At the CCSD(T)//ωB97X-D3(BJ) level, the gas-phase dissociative electron attachment e⁻ + iBu → C3H6 + CH3⁻ (parent molecule: isobutyl radical) (remark: not checked against measurements) shows a thermochemical reaction threshold ΔE(0 K) of 0.84 eV.
At the B2GP-PLYP-D3(BJ)//ωB97X-D3(BJ) level, the reaction FeOF(g) + e⁻ → FeO(g) + F⁻(g) (remark: not checked against measurements; a ground state's spin is unsure) shows a thermochemical reaction threshold ΔE(0 K) of 2.29 eV.
According to PBE0-D3(BJ)//ωB97X-D3(BJ), the gas-phase dissociative ionization e⁻ + Ta(NEt)Cl3 → Ta(NEt)Cl2 + Cl⁺ + 2 e⁻ (remark: not checked against measurements) has a thermochemical reaction threshold ΔE(0 K) of 17.86 eV.
At the CCSD(T)//ωB97X-D3(BJ) level, the gas-phase dissociative electron attachment e⁻ + SnMe2Br → SnMeBr + CH3⁻ (remark: not checked against measurements) shows a thermochemical reaction threshold ΔE(0 K) of 1.28 eV.
According to B2GP-PLYP-D3(BJ)//ωB97X-D3(BJ), the gas-phase dissociative electron attachment e⁻ + ZrMeF → ZrMe + F⁻ (remark: not checked against measurements; a ground state's spin is unsure; spin-contaminated) has a thermochemical reaction threshold ΔE(0 K) of 3.37 eV.
At the B2GP-PLYP-D3(BJ)//ωB97X-D3(BJ) level, the gas-phase dissociative ionization e⁻ + Sn(OH)(dmamp) → Sn(dmamp) + OH⁺ + 2 e⁻ (dmamp: 1-dimethylamino-2-methyl-2-propoxo) (remark: not checked against measurements) shows a thermochemical reaction threshold ΔE(0 K) of 17.10 eV.
According to r2SCAN-D4//ωB97X-D3(BJ), the gas-phase dissociative ionization e⁻ + Al(iBu)Cl2 → AlCl2⁺ + iBu + 2 e⁻ (remark: not checked against measurements) has a thermochemical reaction threshold ΔE(0 K) of 11.07 eV.
According to r2SCAN-D4//ωB97X-D3(BJ), the gas-phase dissociative electron attachment e⁻ + CoCl2(OH) → CoCl(OH) + Cl⁻ (remark: not checked against measurements) has a thermochemical reaction threshold ΔE(0 K) of -0.90 eV.
According to CCSD(T)//ωB97X-D3(BJ), the gas-phase dissociative ionization e⁻ + MgH(OMe) → MgH⁺ + OCH3 + 2 e⁻ (remark: not checked against measurements) has a thermochemical reaction threshold ΔE(0 K) of 11.19 eV.
At the PBE0-D3(BJ)//ωB97X-D3(BJ) level, the reaction ZnCl(OH)(g) + e⁻ → Zn(OH)(g) + Cl⁻(g) (remark: not checked against measurements) shows a thermochemical reaction threshold ΔE(0 K) of 0.90 eV.
At the CCSD(T)//ωB97X-D3(BJ) level, the reaction GeCl3I(g) + e⁻ → GeCl2I(g) + Cl⁻(g) (remark: not checked against measurements) shows a thermochemical reaction threshold ΔE(0 K) of 0.19 eV.
According to ωB97M-V//ωB97X-D3(BJ), the gas-phase dissociative ionization e⁻ + WCp(CO)2(NO) → W(CO)2(NO) + Cp⁺ + 2 e⁻ (remark: not checked against measurements) has a thermochemical reaction threshold ΔE(0 K) of 14.16 eV.
According to PBE0-D3(BJ)//ωB97X-D3(BJ), the gas-phase dissociative electron attachment e⁻ + SnMeI3 → SnI3⁻ + CH3 (remark: not checked against measurements) has a thermochemical reaction threshold ΔE(0 K) of -1.29 eV.
At the r2SCAN-D4//ωB97X-D3(BJ) level, the gas-phase dissociative ionization e⁻ + HfCp2(OMe)2 → HfCp(OMe)2 + Cp⁺ + 2 e⁻ (remark: not checked against measurements) shows a thermochemical reaction threshold ΔE(0 K) of 11.65 eV.
At the r2SCAN-D4//ωB97X-D3(BJ) level, the gas-phase dissociative electron attachment e⁻ + Ga(C5Me5)Me → Ga(C5Me5) + CH3⁻ (remark: not checked against measurements) shows a thermochemical reaction threshold ΔE(0 K) of 0.49 eV.
At the PBE0-D3(BJ)//ωB97X-D3(BJ) level, the gas-phase dissociative ionization e⁻ + AlCl2(Me-amd) → AlCl2 + Me-amd⁺ (rearranged) + 2 e⁻ (Me-amd: N,N'-dimethylacetamidinato) (remark: not checked against measurements) shows a thermochemical reaction threshold ΔE(0 K) of 13.35 eV.
At the r2SCAN-D4//ωB97X-D3(BJ) level, the gas-phase ion-pair formation e⁻ + Ir(EtCp)(cod) → Ir(cod)⁺ + EtCp⁻ + e⁻ (cod: 1,5-cyclooctadiene) (remark: not checked against measurements) shows a thermochemical reaction threshold ΔE(0 K) of 9.02 eV.
At the B2GP-PLYP-D3(BJ)//ωB97X-D3(BJ) level, the gas-phase DEA reaction SiFClI + e⁻ → SiClI⁻ + F (remark: not checked against measurements) shows a thermochemical reaction threshold ΔE(0 K) of 3.20 eV.
At the ωB97M-V//ωB97X-D3(BJ) level, the gas-phase dissociative electron attachment e⁻ + As(tBu)Cl2 → As(tBu)Cl⁻ + Cl (remark: not checked against measurements) shows a thermochemical reaction threshold ΔE(0 K) of 1.99 eV.
At the PBE0-D3(BJ)//ωB97X-D3(BJ) level, the reaction GeCl2Br2(g) + e⁻ → GeClBr2(g) + Cl⁻(g) (remark: not checked against measurements) shows a thermochemical reaction threshold ΔE(0 K) of 0.10 eV.
At the PBE0-D3(BJ)//ωB97X-D3(BJ) level, the Lu⁺ + Br⁻ ion-pair channel in gas-phase electron–LuBr collisions (remark: not checked against measurements) shows a thermochemical reaction threshold ΔE(0 K) of 7.12 eV.
At the B2GP-PLYP-D3(BJ)//ωB97X-D3(BJ) level, the gas-phase ion-pair formation e⁻ + SiH(OMe)2 → Si(OMe)2⁺ + H⁻ + e⁻ (remark: not checked against measurements) shows a thermochemical reaction threshold ΔE(0 K) of 9.61 eV.
According to PBE0-D3(BJ)//ωB97X-D3(BJ), the gas-phase DEA reaction POCl2 + e⁻ → PCl2⁻ + O (remark: not checked against measurements) has a thermochemical reaction threshold ΔE(0 K) of 3.29 eV.
At the B2GP-PLYP-D3(BJ)//ωB97X-D3(BJ) level, the gas-phase ion-pair formation e⁻ + RhOI2 → RhI2⁺ (rearranged) + O⁻ + e⁻ (remark: not checked against measurements) shows a thermochemical reaction threshold ΔE(0 K) of 11.57 eV.
At the PBE0-D3(BJ)//ωB97X-D3(BJ) level, the gas-phase dissociative ionization e⁻ + C5Me5 → C9H12⁺ (SMILES CC1=C(C)C(C)=C(C)[C]1) + CH3 + 2 e⁻ (parent molecule: pentamethylcyclopentadienyl radical) (remark: not checked against measurements; a ground state's spin is unsure) shows a thermochemical reaction threshold ΔE(0 K) of 11.50 eV.
According to B2GP-PLYP-D3(BJ)//ωB97X-D3(BJ), the gas-phase dissociative ionization e⁻ + PMe2(NCO) → PMe(NCO) + CH3⁺ + 2 e⁻ (remark: not checked against measurements) has a thermochemical reaction threshold ΔE(0 K) of 12.72 eV.
At the ωB97M-V//ωB97X-D3(BJ) level, the gas-phase dissociative ionization e⁻ + TiF4(py) → TiF4⁺ + pyridine + 2 e⁻ (py: pyridine) (remark: not checked against measurements) shows a thermochemical reaction threshold ΔE(0 K) of 15.22 eV.
At the CCSD(T)//ωB97X-D3(BJ) level, the gas-phase electron-impact dissociative ionization GaCl2Br + e⁻ → Cl⁺ + GaClBr + 2e⁻ (remark: not checked against measurements) shows a thermochemical reaction threshold ΔE(0 K) of 17.02 eV.
At the B2GP-PLYP-D3(BJ)//ωB97X-D3(BJ) level, the gas-phase dissociative ionization e⁻ + nPrCHO → CH3CH2CH2CO⁺ + H + 2 e⁻ (parent molecule: butanal) (remark: this method's mean absolute error is over its lab check's limit) shows a thermochemical reaction threshold ΔE(0 K) of 10.25 eV.
At the CCSD(T)//ωB97X-D3(BJ) level, the gas-phase dissociative ionization e⁻ + MgF(OH) → Mg(OH) + F⁺ + 2 e⁻ (remark: not checked against measurements) shows a thermochemical reaction threshold ΔE(0 K) of 23.42 eV.
At the PBE0-D3(BJ)//ωB97X-D3(BJ) level, the gas-phase dissociative electron attachment e⁻ + MoCl4(NCMe)2 → MoCl4(NCMe)⁻ + MeCN (NCMe: acetonitrile) (remark: not checked against measurements) shows a thermochemical reaction threshold ΔE(0 K) of -1.81 eV.
According to CCSD(T)//ωB97X-D3(BJ), the gas-phase dissociative ionization e⁻ + SiMe3Et → SiMe3 + C2H5⁺ + 2 e⁻ (remark: not checked against measurements) has a thermochemical reaction threshold ΔE(0 K) of 11.87 eV.